Calculated properties

With GGA-PBEsol, we obtain for In2GaAl2As5 in C2 an average electron effective mass of 0.05 m0.

Calculations on the (11-20) surface of ZrTiB4 in P6/mmm (6.2 Å film) with LDA yield a DOS near EF (about ±0.2 eV) of 0.446 states/eV per atom.

Calculations on the (100) facet of tetragonal SrScSb (strontium scandium antimonide) in P4/nmm, no. 129 (9.0-Å-thick slab) with r²SCAN yield a DOS near EF (about ±0.2 eV) of 0.918 states/eV per atom.

Calculations on the (001) facet of monoclinic CsLiPbSe2 (cesium lithium lead selenide) in C2/m, no. 12 (9.8-Å-thick slab) with HSE yield a theoretical smallest valence-to-conduction band gap at the same k-point of 2.229 eV.

Calculations on the (001) facet of cubic HoB12 (holmium boride) in Fm-3m, no. 225 (3.7-Å-thick slab) with PBEsol+U (remark: doubtful: the cell isn't fully relaxed) yield a surface energy per unit area of 4.01 J m⁻².

With GGA-PBEsol, we obtain for Cu2SiSe3 in Imm2 (remark: without LO-TO splitting) a top zone-centre optical mode of 414 cm-1.

Calculations on a (100)-cut slab of Fr2SnI4 (francium tin iodide) (slab thickness of about 9 Å, indexed in the ordered cell, I atoms nearest the surface replaced with Br) with HSE yield a theoretical smallest valence-to-conduction band gap at the same k-point of 1.988 eV.

With HSE, we obtain for the (10-10) facet of trigonal Mg7In2 intermetallic in P-31m, no. 162 (9.5-Å-thick slab) an electron work function of 3.65 eV.

Calculations on an Ag dopant on a Pd site (Ag_Pd) (site 1 of 2) in D022 VPd3 (1 out of 24) with PET-OMat-S (machine-learned potential) yield a ΔE_sub of 0.65 eV.

With r²SCAN, we obtain for Al substituting for Nb in NbIr3 in Pm-3m (1 in 8) a unit cell dimension a of 3.891 angstrom, an average distance from the impurity site to the 12 nearest atoms of 2.752 angstrom and a per-atom volume change ΔV/V0 of -0.644 %.

Calculations on the (100) facet of tetragonal Zr2Sn intermetallic in P4/nmm, no. 129 (4.1-Å-thick slab) with r2SCAN+rVV10 yield an electron work function of 3.80 eV.

Calculations on hexagonal MgLu2B6 (magnesium lutetium boride) in P6/mmm, no. 191 with PET-MAD-S 1.6 (machine-learned potential) yield a bulk elastic modulus of 140 GPa.